Crystal  System  Functional  Remark  Stable charge with the Fermi level at the VBM of Al0.25Ga0.75N [e]  Stable charge with the Fermi level at the CBM of Al0.25Ga0.75N [e]
interstitial O near the Al2O3/Al0.25Ga0.75N(0001) interface  3.8 Å from interface 1 into the amorphous Al2O3, Ga-polar (0001) Al0.25Ga0.75N/Al2O3, 2 Al + 1 O neighbours in charge state 0, 3 Al in charge state -2  r2SCAN meta-GGA  one site in one model; shallow levels aren't counted  0.00  -2
H_i near the Si3N4/Al0.25Ga0.75N interface, both polar faces of Al0.25Ga0.75N  2.0 Å into Al0.25Ga0.75N from interface 2, N face (000-1) of Al0.25Ga0.75N against Si3N4, bonded to 1 N at charge +1 and to 3 Al at charge -1  r2SCAN meta-GGA  one site in one model; shallow levels aren't counted  1  -1